Simulation summary

Compound & Symmetry & System & Functional & Remark & Result \\
\hline
an antiparallel bilayer of HfSe2 sliding from AbC AcB to AbC BaC stacking & - & under a vertical pressure of 4 GPa, sites lettered from the bottom, anions in capitals & r2SCAN+rVV10 & not checked against measurements & a (fixed at the monolayer value) 3.748 Å; change in electrostatic potential difference across the slab (vacuum above minus vacuum below) -166.9 mV; switchable 2D polarization (half the absolute change in out-of-plane dipole moment per unit area) 0.739 pC/m; activation energy for interlayer sliding 36.99 meV per unit cell; sliding energy barrier per unit area 3.040 meV Å⁻²; peak interlayer shear stress τ$_{max}$ 701 MPa \\
a 3-atom Sb cluster on α-cristobalite SiO2(101) with 4.9 single silanols per nm² & - & lowest form found, unreacted with the surface & PBEsol & the same calculation in r2SCAN+rVV10 missed its lab check; the flat form isn't level & energy per atom to break the cluster up completely into isolated adatoms on the surface 2.07 eV; single-atom removal energy, referenced to an isolated adatom on the surface 2.63 eV; per-atom atomisation energy of the adsorbed cluster into gas-phase atoms, leaving the clean slab 2.11 eV \\
CoSi (cobalt monosilicide) & P2$_{1}$3, no. 198 & one C atom captured by the Co monovacancy, C coordinated by 2 Co and 4 Si, vacancy formation energy included, C from CH$_{4}$ releasing H$_{2}$, removed Co referenced to elemental Co & r2SCAN+rVV10 on rescaled r2SCAN geometries & not checked against measurements & solution energy without ZPE correction 6.23 eV; energy of dissolution (r2SCAN ZPVE included) 5.66 eV \\
gaseous BEt2Cl⁻ & - & doublet, anion of: chlorodiethylborane & ωB97X-D3(BJ) & the ion is at best metastable & central atom–ligand distance d(B–C) 1.609 Å; interatomic distance d(B-Cl) 1.920 Å; C–B–C interatomic angle 119 deg; θ_C-B-Cl 111 deg \\
a-Ga$_{2}$O$_{3}$ & - & Ga atom (bonded to 4 O; to 5 O without the defect; 3.81 Å from the defect) at an O vacancy (charge 0; the missing O was bonded to 3 Ga; nearest metals Ga at 1.6 Å, Ga at 1.6 Å, Ga at 3.0 Å, Ga at 3.1 Å and Ga at 3.8 Å) & r2SCAN & not checked against measurements; a learned potential made the glass; with the core hole its sign may differ & initial-state Ga 1s core-level binding energy shift relative to the Ga average in the defect-free film -0.07 eV; initial-state ΔBE(Ga 1s) vs. the same atom without the defect 0.04 eV \\
VSi$_{2}$ (vanadium disilicide) & P6$_{2}$22, no. 180 & Co$_{Si}$ & PBEsol + defect scattering theory & not checked against measurements; only the initial slope, as a whole at.% may add far less; it's magnetic in only some functionals & average residual resistivity per at.% over crystal directions, dilute limit 66.5 μΩ cm per at.% \\
reaction Ru(C2H5)Cp(CO)2* + O* → Ru(C2H5)Cp(CO)* + CO2* on Ru(0001) precovered with 7.5 O per nm² & - & slab cell with a surface area of 1.59 nm² & r2SCAN+rVV10//rev-vdW-DF2 & the same calculation in rev-vdW-DF2 missed its lab check on clean surfaces' barriers; an adsorbed state may be short-lived; the barrier may be too low, as DFT didn't follow the whole path & ΔE‡ from the separately adsorbed reactants 1.64 eV \\
amorphous mixed oxide of indium, gallium and zinc in the atomic proportions 5:1:3 & - & Zn atom (bonded to 4 O; 3.87 Å from the defect) at an O vacancy holding two H (charge +2; as one H on metal and a hydroxyl; the missing O was bonded to 2 In and 1 Zn; nearest metals In at 2.0 Å, In at 2.1 Å, Zn at 2.3 Å, In at 3.2 Å and Zn at 3.3 Å) & r2SCAN & not checked against measurements; a learned potential made the glass; without the cell's charged background, about 0.2 eV higher per unit of positive charge; with the core hole its sign may differ & initial-state Zn 1s core-level binding energy shift relative to the Zn average in the defect-free film 0.26 eV; initial-state ΔBE(Zn 1s) vs. the same atom without the defect 0.02 eV \\
CH$_{3}$C(CH$_{3}$)O on the (111) surface of nickel & - & - & r2SCAN+rVV10//rev-vdW-DF2 & the same calculation in rev-vdW-DF2 missed its lab check on binding energies & G$_{ads}$ (harmonic), 10 Pa, 200 °C 0.28 eV; G$_{ads}$ (harmonic), 10 Pa, 300 °C 0.57 eV; G$_{ads}$ (harmonic), 10 Pa, 400 °C 0.85 eV \\
Ir(CH$_{2}$CHCH$_{2}$)(CO)$_{3}$(a) → Ir(CH$_{2}$CHCH)(CO)$_{3}$(a) + H(a) on IrAl(110)-Al/Ir & - & - & harmonic transition-state theory on r2SCAN+rVV10//rev-vdW-DF2 & the same calculation in rev-vdW-DF2 missed its lab check on barriers & log10(k$_{f}$/s⁻¹) at 200 °C 7.8; log10(k$_{f}$/s⁻¹) at 300 °C 8.8; log10(k$_{f}$/s⁻¹) at 400 °C 9.5; log10(k$_{rev}$/s⁻¹) at 300 °C, per site at unit coverages 7.1; log₁₀ of the surface reaction probability per collision from the gas phase at 300 °C 0.0 \\
amorphous mixed oxide of indium, gallium and zinc in the atomic proportions 10:1:1 & - & O atom (bonded to 3 In and 1 Zn; 3.28 Å from the defect) at an O vacancy holding one H (charge +1; as H on metal; the missing O was bonded to 3 In; nearest metals In at 2.1 Å, In at 2.3 Å, In at 2.4 Å, In at 2.9 Å and Zn at 3.2 Å) & HSE06 on r2SCAN geometries & such values missed their lab check; a learned potential made the glass & ¹⁷O quadrupolar coupling constant C_Q 3.31 MHz \\
gas-phase dissociation YH(vinyl)2⁺ (rearranged) → Y(vinyl)2⁺ + H & - & - & ωB97M-V//ωB97X-D3(BJ) & not checked against measurements & energy change on dissociation at 0 K 2.89 eV \\